TiN(100) (clean surface), dicarbonyl(cyclopentadienyl)(ethyl)ruthenium adsorbed on a full inhibitor layer of acetic acid (bound by AcOH → C2H3O2* + ½ H2; 5.6 per nm²), 1.78 nm² cell, gas at 10 Pa
functional: transition-state theory on optB88-vdW//r2SCAN+rVV10
remark: not checked against measurements; with estimated vibrations
log10 of the fractional coverage of physisorbed or chemisorbed intact molecules in equilibrium with the gas at 250 °C, not counting reactions: -9.2

wurtzite CoO(0001) with 5.7 bridging OH per nm² (a model of native cobalt oxide), reaction O-H* + Ru(tmm)(CO)3 → O-Ru(CO)3(tmm·H)* (Ru(tmm)(CO)3 = tricarbonyl(trimethylenemethane)ruthenium) at a full inhibitor layer of butanethiol (bound by BuSH + OH* → C4H9S* + H2O; 5.7 per nm²), less one molecule per cell,, 1.40 nm² cell
functional: optB88-vdW//r2SCAN+rVV10
remark: not checked against measurements; a higher saddle may lie on the way; from a constrained structure, not a true saddle; this method nearly closes the oxide's gap
E_TS − E(separated reactants): 2.54 eV
activation energy from the adsorbed state: 3.20 eV
change in transition-state energy on inhibition, inhibited minus uninhibited, most favourable site on each surface: 2.38 eV